Computed values

LDA gives Cs₅AuO₂Te (space group P4/mmm, #123) a min. optical phonon freq. at Γ (imag. as negative) of 28.65 cm⁻¹.
MACE-MPA-0 (machine-learned potential) gives cobalt monosilicide (space group Pnma, #62) (biaxially strained by +2.4% in the (001) plane, cell otherwise fixed) a min. optical phonon freq. at Γ (imag. as negative) of 148.3 cm⁻¹.
r²SCAN predicts that ordered AlAs₀.₈Sb₀.₂ (space group R3m, #160) has a min. optical phonon freq. at Γ (imag. as negative) of 47.36 cm⁻¹.
r²SCAN predicts that SrCa₂F₆ (space group P-31m, #162) (biaxially strained by -0.8% in the (0001) plane) has a min. optical phonon freq. at Γ (imag. as negative) of 68.84 cm⁻¹.
r2SCAN+D3(BJ) predicts that TiMoS4 (space group R3m) (-0.8% uniaxial strain along [1-100]) has a min. optical phonon freq. at Γ (imag. as negative) of 32.87 cm⁻¹.
PET-OMAD-S (machine-learned potential) gives Ti₂V (space group P-3m1, #164) a min. optical phonon freq. at Γ (imag. as negative) of -113.3 cm⁻¹.
r²SCAN gives IrGaS (space group Pmn2₁, #31) a min. optical phonon freq. at Γ (imag. as negative) of 96.59 cm⁻¹.
N12 predicts that W₂Pt (space group I4/mcm, #140) has a min. optical phonon freq. at Γ (imag. as negative) of 73.50 cm⁻¹.
PBEsol predicts that Zn6TiO8 (space group Fm-3m) has a min. optical phonon freq. at Γ (imag. as negative) of 60.34 cm⁻¹, a mean electronic dielectric constant ε∞ of 5.314, a n_avg (long-wavelength limit, mean over directions) of 2.305 and an optical birefringence (extraordinary minus ordinary) of 0.000.
r²SCAN gives Ba2H2O2ClBr (space group P3m1) a min. optical phonon freq. at Γ (imag. as negative) of 26.73 cm⁻¹, a mean electronic dielectric constant ε∞ of 2.749, a n_avg (long-wavelength limit, mean over directions) of 1.658 and an optical birefringence (extraordinary minus ordinary) of -0.011.
MACE-MPA-0 (machine-learned potential) predicts that ordered Mg₀.₂₅Cd₀.₂₅Zn₀.₅Te (space group R3m, #160) has a min. optical phonon freq. at Γ (imag. as negative) of 25.87 cm⁻¹.
r2SCAN+D3(BJ)-ATM gives CsPdBr₃ (space group C2/m, #12) a min. optical phonon freq. at Γ (imag. as negative) of 23.99 cm⁻¹, a mean electronic dielectric constant ε∞ of 3.709 and a n_avg (long-wavelength limit, mean over directions) of 1.926.
GFN1-xTB (tight binding) predicts that SiGe₄C (space group P3m1, #156) (+0.75% uniaxial deformation along [1-100]) has a min. optical phonon freq. at Γ (imag. as negative) of 47.55 cm⁻¹.
PBEsol gives pyrochlore lutetium titanate (P = 6 GPa) a min. optical phonon freq. at Γ (imag. as negative) of 27.42 cm⁻¹, a mean electronic dielectric constant ε∞ of 6.091, a n_avg (long-wavelength limit, mean over directions) of 2.468 and an optical birefringence (extraordinary minus ordinary) of 0.000.
PBEsol predicts that MgY₂Li (space group P4mm, #99) has a min. optical phonon freq. at Γ (imag. as negative) of 102.5 cm⁻¹, a phonon-limited in-plane resistivity ρab at 300 K of 87.52 μΩ-cm, a 300 K lattice-scattering resistivity along c of 126.9 μΩ-cm, a λ of 0.932 and an electronic mean free path at T = 300 K of 1.748 nm.
PET-OMAD-S (machine-learned potential) predicts that VPd₇ (space group I4/mmm, #139) (-1% uniaxial deformation along [110]) has a min. optical phonon freq. at Γ (imag. as negative) of 105.8 cm⁻¹.